According to r2SCAN+rVV10, Fm-3m RbBr(100) on Pm-3m CsPbF3(100), fit 3 has a W_sep of 0.262 J/m², a minimum interfacial distance of 2.74 Å and an interface dipole Δ of 0.599 eV.
According to r2SCAN+rVV10, P63/mmc Ru(0001) on P63/mcm Hf5Si3(0001) has a W_sep of 4.42 J/m², a minimum interfacial distance of 2.38 Å and a contact potential difference Φ(Ru) − Φ(Hf5Si3) of 1.02 eV.
At the r2SCAN+rVV10 level, the yttrium oxyorthogermanate (20-1) [C2/c]/silicon (110) [Fd-3m] interface shows a W_sep of 1.50 J/m², a minimum interfacial distance of 1.68 Å and an interface dipole Δ of -1.95 eV.
According to r2SCAN+rVV10, Pm-3m KZnF3(110) on P42/mnm SnO2(100) has a W_sep of 1.55 J/m², a minimum interfacial distance of 2.00 Å and an interface dipole Δ of -0.847 eV.
At the r2SCAN+rVV10 level, the barium stannate (110) [Pm-3m]/hafnium oxide (110) [Fm-3m] interface shows a W_sep of 1.93 J/m², a minimum interfacial distance of 1.99 Å and an interface dipole Δ of 0.445 eV.
At the r2SCAN+rVV10 level, the zinc sulfide (110) [F-43m]/beryllium selenide (110) [F-43m] interface shows a W_sep of 1.49 J/m², a minimum interfacial distance of 2.08 Å and an interface dipole Δ of -0.154 eV.
At the r2SCAN+rVV10 level, the titanium dioxide (112) [I4_1/amd]/Gd3NbO7 (010) [Cmcm] interface shows a W_sep of 1.47 J/m², a minimum interfacial distance of 1.79 Å and an interface dipole Δ of 0.539 eV.
According to r2SCAN+rVV10, Ta(110) on LaAlO3(11−20) (rhombohedral perovskite structure) (remark: this method failed a lab check: a work of adhesion's change between two substrates) has a W_sep of 2.05 J/m², a W_adh (upper limit 2 × metal surface energy) of 2.05 J/m² and a contact angle (CA) of 106 degrees.
At the r2SCAN+rVV10 level, the strontium oxide (100) [Fm-3m]/lead titanate (100) [P4mm] interface shows a W_sep of 1.15 J/m², a minimum interfacial distance of 1.88 Å and an interface dipole Δ of -2.13 eV.
At the r2SCAN+rVV10 level, the molybdenum diselenide (0001) [P6_3/mmc]/PbTi3O7 (001) [P2_1/m] interface shows a W_sep of 0.314 J/m², a minimum interfacial distance of 2.86 Å and an interface dipole Δ of -0.101 eV.
According to r2SCAN+rVV10, the Nb3Pt (100) [Pm-3n]/zinc thioaluminate (100) [Fd-3m] interface (remark: this method failed a lab check: work of separation) has a W_sep of 2.69 J/m².
According to r2SCAN+rVV10, the potassium magnesium fluoride (100) [Pm-3m]/copper tungsten sulfide (001) [I-42m] interface has a W_sep of 0.295 J/m², a minimum interfacial distance of 2.92 Å and an interface dipole Δ of 0.471 eV.
According to r2SCAN+rVV10, Fm-3m LaS(100) on Pm-3n Nb3Ge(100) has a W_sep of 1.83 J/m², a minimum interfacial distance of 2.44 Å and a contact potential difference Φ(LaS) − Φ(Nb3Ge) of -1.64 eV.
According to r2SCAN+rVV10, Fm-3m ErAs(100) on P-3m1 ZrTe2(0001) has a W_sep of 0.488 J/m², a minimum interfacial distance of 3.27 Å and a contact potential difference Φ(ErAs) − Φ(ZrTe2) of -0.942 eV.
At the r2SCAN+rVV10 level, the RbLuO2 (0001) [R-3m]/RbTmO2 (0001) [R-3m] interface, coincidence cell 2 shows a W_sep of 1.63 J/m², a minimum interfacial distance of 2.88 Å and an interface dipole Δ of -0.0624 eV.
At the r2SCAN+rVV10 level, the PdHg (101) [P4/mmm]/indium fluoride (01-12) [R-3c] interface, coincidence cell 3 (remark: this method failed a lab check: work of separation) shows a W_sep of 0.408 J/m².
At the r2SCAN+rVV10 level, the tantalum diboride (0001) [P6/mmm]/gallium nitride (0001)A [P6_3mc] interface, coincidence cell 2 (remark: this method failed a lab check: work of separation) shows a W_sep of 4.65 J/m².
According to r2SCAN+rVV10, Fm-3m NaF(100) on Pnnm FeSe2(010), fit 2 has a W_sep of 0.221 J/m², a minimum interfacial distance of 3.07 Å and an interface dipole Δ of -0.199 eV.
According to r2SCAN+rVV10, Fm-3m Ag(100) on Fm-3m VN(100), fit 2 has a W_sep of 1.28 J/m², a minimum interfacial distance of 2.46 Å and a contact potential difference Φ(Ag) − Φ(VN) of 0.581 eV.
According to r2SCAN+rVV10, the indium phosphide (110) [F-43m]/platinum(II) sulfide (101) [P4_2/mmc] interface has a W_sep of 1.29 J/m², a minimum interfacial distance of 2.18 Å and an interface dipole Δ of -0.518 eV.
According to r2SCAN+rVV10, F-43m ZnS(100) on R-3m CdCN2(01-12) has a W_sep of 0.702 J/m², a minimum interfacial distance of 2.08 Å and an interface dipole Δ of 0.819 eV.
At the r2SCAN+rVV10 level, the aluminum nitride (11-20) [P6_3mc]/bismuth vanadate (010) [Pbcn] interface shows a W_sep of 2.12 J/m², a minimum interfacial distance of 1.79 Å and an interface dipole Δ of -1.08 eV.
According to r2SCAN+rVV10, the molybdenum disulfide (0001) [P6_3/mmc]/indium monoselenide (0001) [P6_3/mmc] interface has a W_sep of 0.262 J/m², a minimum interfacial distance of 3.45 Å and an interface dipole Δ of -0.00189 eV.
At the r2SCAN+rVV10 level, the rhodium (100) [Fm-3m]/NbGa3 (001) [I4/mmm] interface shows a W_sep of 5.38 J/m², a minimum interfacial distance of 2.58 Å and a contact potential difference Φ(Rh) − Φ(NbGa3) of 0.737 eV.